Simulation summary

According to LDA, the (010) surface of orthorhombic Rh2SiGe (space group Pmc21) (19.3 Å film) (remark: doubtful: it includes the strain energy of another functional's geometry) has a surface energy of 2.56 J/m2.
According to MACE-MPA-0 (machine-learned potential), the (10-10) surface of Cu2InAlO4 (space group P-3m1) (10.6 Å film) has a surface energy of 0.43 J/m2.
According to PBEsol, the (110) surface of orthorhombic SnHfS4 (space group Imma) (7.7 Å film) has a surface energy of 0.45 J/m2.
According to PBE, the (001) surface of monoclinic TiHfO4 (space group P21/c) (10.4 Å film) has a surface energy of 1.06 J/m2.
According to LDA, the (110) surface of chalcopyrite GaCuSe2 (5.9 Å film) has a surface energy of 0.52 J/m2.
At the PBEsol level, the (010) surface of orthorhombic Cu2RbCsO4 (space group Amm2) (10.2 Å film) shows a surface energy of 0.19 J/m2.
According to LDA, the (100) surface of orthorhombic B3N2As (space group Imm2) (7.1 Å film) has a surface energy of 0.83 J/m2.
According to PET-OMAD-S (machine-learned potential), the (11-20) surface of MgCd3S2Te2 (space group R3m) (4.3 Å film) has a surface energy of 0.25 J/m2.
According to PBEsol, the (010) surface of orthorhombic NiTiSi (5.4 Å film) has a surface energy of 2.81 J/m2.
According to SCAN, the (010) surface of orthorhombic AlIn2PAs2 (space group Imm2) (18.7 Å film) (remark: doubtful: it includes the strain energy of another functional's geometry) has a surface energy of 0.60 J/m2.
According to r2SCAN, the (001) surface of orthorhombic Mo2WSi6 (space group C222) (6.6 Å film) (remark: doubtful: it includes the strain energy of another functional's geometry) has a surface energy of 2.09 J/m2.
At the LDA level, the (10-10) surface of trigonal Sn2CuPt (space group P-3m1) (14.1 Å film) shows a surface energy of 1.12 J/m2.
At the rSCAN level, the (001) surface of argutite (GeO2) (7.3 Å film) (remark: doubtful: it includes the strain energy of another functional's geometry) shows a surface energy of 2.59 J/m2.
At the SevenNet-l3i5 (machine-learned potential) level, the (001) surface of FeSi-type RuSi (7.1 Å film) shows a surface energy of 1.80 J/m2.
According to PBEsol, the (110) surface of NiZnAs2Te2 (space group Pmn21) (8.2 Å film) has a surface energy of 0.40 J/m2.
According to PET-MAD-S 1.6 (machine-learned potential), the (11-20) surface of trigonal Si3CGe2 (space group P3m1) (5.5 Å film) has a surface energy of 0.89 J/m2.
According to PBE, the (111) surface of cubic Ag (space group Fm-3m) (11.7 Å film) (remark: doubtful: it includes the strain energy of another functional's geometry) has a surface energy of 0.68 J/m2. Measurements on Ag (Fm-3m) find a mean surface energy of 1.13 J/m² (solid-vapor interface).
According to PET-OMat-S (machine-learned potential), the (10-11) surface of trigonal Te (9.6 Å film) has a surface energy of 0.09 J/m2.
At the LDA level, the (010) surface of orthorhombic Sn8AuNi (space group C222) (22.8 Å film) shows a surface energy of 0.54 J/m2.
At the SevenNet-0 (machine-learned potential) level, the (100) surface of MgHg2 (space group I4/mmm) (9.5 Å film) shows a surface energy of 0.27 J/m2.
According to PBE+D3, the (100) surface of monoclinic GeSiO4 (space group C2/m) (13.1 Å film) (remark: doubtful: it includes the strain energy of another functional's geometry) has a surface energy of 1.81 J/m2.
According to PBE, the (010) surface of GaAl2P3 (space group Imm2) (5.8 Å film) (remark: doubtful: it includes the strain energy of another functional's geometry) has a surface energy of 1.00 J/m2.
According to PBE, the (100) surface of SnP (space group I4mm) (11.6 Å film) has a surface energy of 0.51 J/m2.
At the PBE level, the (100) surface of orthorhombic VNbO5 (space group Pmn21) (9.3 Å film) shows a surface energy of 0.54 J/m2.
According to PET-OMAD-S (machine-learned potential), the (100) surface of orthorhombic AuKS (space group Cmcm) (15.7 Å film) has a surface energy of 0.17 J/m2.
At the r2SCAN level, the (11-20) surface of rhombohedral AlGaSb2 (space group R3m) (8.8 Å film) (remark: doubtful: it includes the strain energy of another functional's geometry) shows a surface energy of 0.60 J/m2.
At the PBEsol level, the (11-20) surface of trigonal Cd2SnSe2Te (space group P-3m1) (4.2 Å film) shows a surface energy of 0.25 J/m2.
At the PBE level, the (11-20) surface of rhombohedral NbHfCN (space group R3m) (4.8 Å film) shows a surface energy of 2.94 J/m2.
According to PBEsol+D3(BJ), the (110) surface of rock salt CsCl (space group Fm-3m) (12.2 Å film) (remark: doubtful: it includes the strain energy of another functional's geometry) has a surface energy of 0.35 J/m2.
At the SevenNet-l3i5 (machine-learned potential) level, the (100) surface of Ru2GeSi (space group P21) (14.4 Å film) shows a surface energy of 1.52 J/m2.
At the CHGNet 0.3.0 (machine-learned potential) level, the (001) surface of fcc Co (3.5 Å film) shows a surface energy of 1.64 J/m2. Measurements on Co (Fm-3m) find a mean surface energy of 1.95 J/m² (solid at melting point).
At the PBEsol level, the (111) surface of fluorite-type CoSi2 (12.3 Å film) shows a surface energy of 1.73 J/m2.